G0W0@r²SCAN predicts that BaGaLaO4 (space group #19) (start: r²SCAN) has a smallest vertical quasi-particle gap at the G₀W₀ level with an r²SCAN reference of 6.28 eV and an energy difference between the lowest direct and fundamental quasiparticle gaps (G₀W₀, r²SCAN starting point) of 0.00 eV.
r²SCAN+rVV10 gives Ga2P4Sr3 (space group #58) a volume per atom of 24.8 Å³ per atom.
r²SCAN+rVV10 gives the (110) face of HgK2Se4Sn (space group #121) a surface energy σ of 0.35 J/m².
r²SCAN predicts that Cs2Li2O4Ti (space group #2) has a net magnetic moment μ of 0.00 μB per atom.
r²SCAN predicts that CaO2Zn (space group #33) has a κL along a at room temperature (BTE, r2SCAN) of 5.58 W/(m K), a lattice contribution to the thermal conductivity along b at room temperature (Boltzmann transport, r2SCAN meta-GGA) of 6.30 W/(m K), a lattice contribution to the c-axis thermal conductivity at room temperature from Boltzmann transport theory at the r2SCAN level of 7.66 W/(m K), a thermal-conductivity-weighted median phonon mean free path at room temperature from r2SCAN BTE calculations of 15.8 nm, an isotope-pure κph at room temperature, averaged over directions (BTE, r2SCAN) of 6.62 W/(m K) and a r2SCAN BTE 4ph share of heat-carrying phonon scattering at room temperature of 11.9 %.
r²SCAN, for the best-conducting or the mean polarisation gives Pd2SiTm (space group #62) (remark: above a zero of ε1 at 0.80 eV that is too damped to count) a first plasmon energy Ep (best-conducting or mean polarisation) of 16.11 eV.
phonons alone in r²SCAN, at 300 K predicts that η-NTi4Zn2 has a r2SCAN electron mean free path at room temperature, including any spin-orbit correction of 2.9 nm and a ρph(300 K) from r2SCAN with any SOC correction of 165.53 micro-ohm cm.
r²SCAN's bands fitted to HSE06's (with spin-orbit coupling) predicts that Ge2SSe (space group #2) has an E_CBM − E_VBM of the bands used (HSE06+SOC) of 1.52 eV.
HSE06+D3 gives AlSbSeZn (space group #160) a calculated Eg^dir of 1.02 eV, a calculated Eg^SOC of 0.80 eV, a crystallographic density Dx of 4.82 g/cc and an energy relative to competing phases of 30 meV/atom.
HSE predicts that Cu2Tb7Te2 (space group #44) has a volume per atom of 27.5 Å³ per atom.
r²SCAN predicts that epsilon-dititanium nitride (space group #136) has a B0 of 217 GPa.
r²SCAN gives CEr5Ge3 (space group #193) (remark: 4f levels left out) a calculated energy band gap of 0.00 eV.